Calculated properties

monoclinic ZrO2 (space group P21/c), C on O's site next to Mg on Zr's site, charge 0, spin 1, on the O site with 3 Zr at a mean 2.09 Å, about C1 symmetry, nucleus: O with 3 Zr at 2.03 to 2.13 Å, 2.76 Å from the atom with the most spin | PBEsol on HSE06 geometries (remark: the sign means little, as η is near 1) | ¹⁷O quadrupolar coupling constant C_Q: -0.50 MHz
CO2 adsorbed on Al/Ru-terminated RuAl(110) | r²SCAN+rVV10//rev-vdW-DF2 (remark: the same calculation in rev-vdW-DF2 missed its lab check on binding energies; the slab's lower magnetic state isn't used) | Gibbs adsorption energy within the harmonic approximation at 200 °C and 10 Pa: 0.31 eV | Gibbs adsorption energy within the harmonic approximation at 300 °C and 10 Pa: 0.55 eV | Gibbs adsorption energy within the harmonic approximation at 400 °C and 10 Pa: 0.78 eV
a-HfO₂ carrying 6.7 OH nm⁻², 6.7 nm⁻² of which were then replaced by Cl, recoil ejection of HfCl from the surface, Hf at z_top − 3.66 Å (z_top = highest atom), HfCl kicked as one unit along the outward normal with its shared ligands, bonded to the surface via 3 Hf-O, 3 Hf-Cl and 1 Cl-Hf, A = 1.19 nm², T = 0 K, 15.38 eV recoil, single trajectory, fragment = kicked atoms + ligands that went with them − any that came off | r²SCAN molecular dynamics (remark: may be off, as the trajectory didn't conserve energy well; a learned potential made the glass) | total on-site magnetic moment of the departing fragment's atoms at 179.74 fs: 0.00 Bohr magnetons | total on-site magnetic moment of the departing fragment's atoms at 227.74 fs: 0.00 Bohr magnetons | total on-site magnetic moment of the departing fragment's atoms at 296.69 fs: 0.00 Bohr magnetons | total on-site magnetic moment of the departing fragment's atoms at 376.18 fs: 0.00 Bohr magnetons | total on-site magnetic moment of the departing fragment's atoms at 436.18 fs: 0.00 Bohr magnetons | total on-site magnetic moment of the departing fragment's atoms at 505.14 fs: 0.00 Bohr magnetons
InSb (F-43m) with Be on 6.25% of the In sites (9.0×10²⁰ cm⁻³), periodic array of neutral dopants, at the undoped r2SCAN+rVV10 lattice, no spin-orbit coupling | HSE06 on r²SCAN geometries (remark: not checked against measurements) | number of free holes contributed by each dopant atom: 1 | calculated energy gap of the pure host crystal: 0.315 eV
monoclinic (P21/c) Hf0.25Zr0.75O2 with Ca on 6.25% of the cation sites and compensating vacancies on 3.12% of the O sites, stress-free, one quasi-random Zr23Hf7Ca2O62 cell | DFT (PBEsol) (remark: not checked against measurements) | mean electronic dielectric constant: 5.07
orthorhombic TiSi₂ (titanium disilicide) (space group #63), rhodium diffusing by the vacancy mechanism, Ti-site substitution plus Ti vacancy, a < c < b cell convention | r2SCAN meta-GGA (remark: not checked against measurements; activation energies built on it missed their lab check) | activation energy for migration in the [100] direction: 4.18 eV | upper bound on the migration barrier within the (010) plane: 4.68 eV | upper bound on the 3D migration barrier: 6.23 eV | maximum saddle-point energy of the dopant-moving jumps, with the lowest dopant–vacancy pair as zero: 4.18 eV
transition state of the gas-phase ligand exchange Ni(dmap)2 + Si2H6 → NiH(dmap) + CH3N(CH3)CH2CH(CH3)OSiH2SiH3, triplet path, step 2 of 2; dmap: 1-dimethylamino-2-propoxide | ωB97X-D3(BJ) | imaginary frequency magnitude: 35 1/cm | nickel–silicon interatomic distance for the additional bond joining the reactants: 2.74 Å | Ni–Si Mayer BO (additional inter-reactant bond): 0.23 | Hirshfeld charge of the first reactant fragment: 0.25 e | sum of atomic spin populations over the first reactant: 1.92
a-Ga-Zn-O (cation ratio Ga:Zn = 1:1), Zn atom (bonded to 5 O; to 4 O without the defect; 3.97 Å from the defect) at an O vacancy (charge +2; the missing O was bonded to 2 Ga and 1 Zn; nearest metals Ga at 2.0 Å, Ga at 2.1 Å, Zn at 2.5 Å, Ga at 3.3 Å and Ga at 3.4 Å) | r2SCAN meta-GGA (remark: not checked against measurements; a learned potential made the glass; without the cell's charged background, about 0.2 eV higher per unit of positive charge; with the core hole its sign may differ) | initial-state Zn 1s core-level binding energy shift relative to the Zn average in the defect-free film: -0.47 eV | Zn 1s binding energy shift in the initial-state approximation, relative to the same atom without the defect: -0.05 eV
wurtzite zinc oxide, oxygen vacancy defect adjacent to a zinc vacancy defect, net spin moment: 1 μB for charge +1, 0 μB for charge 0 | r²SCAN + one-dimensional multiphonon theory with HSE06 coupling (remark: one charge would lose its carrier to a band; such values missed their lab check badly, and real capture can be far faster) | hole capture cross section by direct multiphonon emission at 300 K for the defect in charge state 0: 5.9e-16 cm²
Sn-doped InP (F-43m, 6.25% of P sites substituted, 1.2×10²¹ cm⁻³), periodic doping, neutral charge state, lattice vectors held at pristine r2SCAN+rVV10 values, SOC off | r2SCAN meta-GGA (remark: not checked against measurements; its carriers are neither clearly free nor bound) | doping-induced conduction band edge shift (aligned at the host cores): 0.147 eV | spectral weight P_Km(k) of the conduction band edge state: 90 % | CBM weight on Sn: 1.4 %
dissociation of adsorbed SiCl₃N(C(CH₃)(NCH(CH₃)₂))(CH(CH₃)₂) into adsorbed iPr-amd and adsorbed SiCl₃ on Co/Si-terminated CoSi₂(110), iPr-amd: N,N'-diisopropylacetamidinate | rev-vdW-DF2 (remark: this method missed its lab check; a lower, chelated state may have been missed; only an estimate, as no saddle converged) | energy barrier for the surface reaction from the adsorbed initial state: 0.91 eV
H-terminated Ge(111) (one H per top Ge atom) with 0.8 H per nm² replaced by Br, reaction H(surface) + HBr(g) → Br(surface) + H2(g), 1.25 nm² surface cell | r²SCAN+rVV10 (remark: this method missed its lab check on metals) | mean energy of reaction for building up this coverage from zero: -0.94 eV
Ga-O bond breaking by H₂O₂(aq), without O-O scission, in Ga₂O₃ modeled as a Ga(OH)₂(H₂O)-OGa(OH)₂(H₂O) cluster, 3 additional explicit water molecules, 1 M etchant, pathway in which the metal first binds the incoming group | r²SCAN-D4/SMD//B3LYP-D4 (remark: this method missed its lab check; includes the metal's uptake of water; the metal may hold too few waters; forms with a further bridge, which can be much lower, were left out) | ΔG for forming the first intermediate, with the bond unbroken and a new non-water ligand on the metal, from the separate reactants at 25 °C: -10.4 kJ/mol
bare MgO(100) surface, ordered monolayer of the alcohol C18H38O (R-OH → RO* + H*, R = octadecyl, H* on a surface anion) | r²SCAN+rVV10 on rev-vdW-DF2 geometries (remark: not checked against measurements; a small difference, which magnifies errors; at one density or more, protons moved, so the layer isn't quite the equation's product) | energy change per molecule added on taking the packing density from 3.25 to 3.79 per nm² (negative if energy is released): -1.6 eV | energy change per molecule added on taking the packing density from 3.79 to 4.55 per nm² (negative if energy is released): -3.3 eV
gas-phase ligand exchange AlH(CH₃)₂ + (CH₃)₃CNH₂ → AlH((CH₃)₃CNH)(CH₃) + CH₄ | transition-state theory with Eckart tunneling on CCSD(T)//ωB97X-D3(BJ) (remark: the same calculation in ωB97M-V missed its lab check on rates) | common logarithm of the high-pressure limiting rate coefficient in cm³ molecule⁻¹ s⁻¹ at 100 °C: -17.4 | common logarithm of the high-pressure limiting rate coefficient in cm³ molecule⁻¹ s⁻¹ at 200 °C: -17.1 | common logarithm of the high-pressure limiting rate coefficient in cm³ molecule⁻¹ s⁻¹ at 300 °C: -16.8 | common logarithm of the high-pressure limiting rate coefficient in cm³ molecule⁻¹ s⁻¹ at 400 °C: -16.5
a-In-Ga-O (cation ratio In:Ga = 2:1), In atom (bonded to 5 O; 2.02 Å from the defect) at an O vacancy (charge +2; the missing O was bonded to 2 In and 1 Ga; nearest metals Ga at 2.0 Å, In at 2.0 Å, In at 2.5 Å, In at 3.4 Å and In at 3.4 Å) | r2SCAN meta-GGA (remark: not checked against measurements; a learned potential made the glass; without the cell's charged background, about 0.2 eV higher per unit of positive charge; with the core hole its sign may differ) | initial-state In 1s core-level binding energy shift relative to the In average in the defect-free film: 0.31 eV | In 1s binding energy shift in the initial-state approximation, relative to the same atom without the defect: 0.19 eV